Computed values

| compound | functional | electron barrier from the lower sheet into the upper [eV] |
|---|---|---|
| bilayer with In2Se3-tet on top of GaGeTe | r²SCAN+rVV10 with HSE06 band edges | -0.183 |
| bilayer with MoSeTe on top of WS2 | r²SCAN+rVV10 with HSE06 band edges | 0.353 |